Calculated properties

At the B2GP-PLYP-D3(BJ)//ωB97X-D3(BJ) level, the gas-phase dissociative electron attachment e⁻ + NbMe4 → NbMe3⁻ + CH3 (remark: not checked against measurements) shows a thermochemical threshold energy at 0 K of 2.22 eV. At the ωB97X-D3(BJ) level, gaseous Ga(vinyl)2⁺ (singlet, cation of: divinylgallium) shows a zero-point energy of 2.312 eV.